{"formula": "orthorhombic MoTaV2O8", "sg": "#65", "case": "-2.25% uniaxial strain along [100]", "xc": "SevenNet-l3i5 (machine-learned potential)", "energy relative to the unstrained structure [meV per atom]": 3.464, "uniaxial stress σ (positive in tension) [GPa]": -5.964}
{"formula": "Pd5Ge2Si3", "sg": "C2/m", "xc": "r2SCAN", "average volume per atom [A^3/atom]": 16}
{"formula": "cubic PbSr2GeO6", "sg": "#225", "xc": "SevenNet-l3i5 (machine-learned potential)", "average volume per atom [A^3/atom]": 14}
{"formula": "trigonal Sc2GeSb2S7", "sg": "#164", "xc": "HSEsol", "calculated electronic band gap [eV]": 1.0}